At the r2SCAN level, N substituting for O (site 2 of 10) in Ta3VO10 [Pm] (5% N) shows a lattice constant a of 3.885 Å, a lattice constant b of 3.808 Å, a lattice constant c of 12.75 Å, a mean distance from the doped site to its 3 nearest neighbours of 2.071 Å and a change in volume per atom of 0.445 %.